O$_3$Pt$_4$S in I-42m
functional: GGA-PBEsol
aggregate compressional wave velocity V$_P$: 4.301 km s⁻¹
shear sound speed (polycrystalline): 1.692 km s⁻¹
Θ$_D$ (elastic): 237.1 K

Pt$_3$SSe$_4$Te in P3m1
functional: HSE06+D3(BJ)
remark: doubtful: it relaxed to a cell whose proportions differ from the given one's by over 8%
elastic tensor component C$_{33}$: 64.43 GPa
elastic tensor component C$_{44}$: 62.41 GPa
ν$_H$: 0.226